Mo8ClF47 (I4mm)
functional: HSE06+D3
magnetic moment: 0.0 μB per atom

wurtzite-derived Mg2SbN3
functional: HSE06+D3
magnetic moment: 0.0 μB per atom

Bi3MnNb12O36 (P1, #1)
functional: DFT (r2SCAN)
remark: the magnetic order is undecided
magnetic moment: 0.1 μB per atom

eta-Fe5Si3
functional: r2SCAN+rVV10
magnetic moment: 0.0 μB per atom
measured: saturation moment per atom = 0.606 μB (D8_8 (Mn5Si3 type), 0 K)

Rb2SnAs2 (Ibam, #72)
functional: r2SCAN+rVV10
magnetic moment: 0.0 μB per atom

LiY(SeO4)2 (I-4)
functional: PBE0
magnetic moment: 0.0 μB per atom

Ba7Zn8W(CO3)8F16 (P1, #1)
functional: DFT (r2SCAN)
remark: the magnetic order is undecided
magnetic moment: 0.1 μB per atom

Ag16Cu8P8PoS31 (P1, #1)
functional: DFT (r2SCAN)
magnetic moment: 0.0 μB per atom

LiNbO3-type LiUO3
functional: r2SCAN+U
magnetic moment: 0.0 μB per atom

BaIr2O6 (P-31m)
functional: DFT (r2SCAN)
magnetic moment: 0.0 μB per atom

CeCo2Si2 (I4/mmm)
functional: DFT (r2SCAN)
magnetic moment: 0.1 μB per atom

Cs4Au (Cmmm, #65)
functional: r2SCAN+rVV10
remark: the magnetic order is undecided
magnetic moment: 0.1 μB per atom

V5As3 (Pnma, #62)
functional: r2SCAN+rVV10
magnetic moment: 0.2 μB per atom

Li2Mg6Cu (P-62m)
functional: DFT (r2SCAN)
magnetic moment: 0.0 μB per atom

Sc2MgO (R-3m, #166)
functional: DFT (r2SCAN)
magnetic moment: 0.0 μB per atom

FeCo2Ge3 (Pmma)
functional: DFT (r2SCAN)
magnetic moment: 0.0 μB per atom